DFT results

## cubic InP in F-43m, (110) cleavage through a layer of interstitial H, 4.05 H per nm² or 1 per primitive cell of the plane, neutral cell, cut between atomic planes 2.09 Å apart, with In and P outermost on both sides
DFT (r2SCAN) results
rigid separation energy (at a rigid opening of 0.25 Å): 0.131 J/m²
rigid separation energy (at a rigid opening of 0.45 Å): 0.338 J/m²
rigid separation energy (at a rigid opening of 0.55 Å): 0.453 J/m²
rigid separation energy (at a rigid opening of 0.65 Å): 0.568 J/m²
rigid separation energy (at a rigid opening of 0.9 Å): 0.835 J/m²
rigid separation energy (at a rigid opening of 1.4 Å): 1.225 J/m²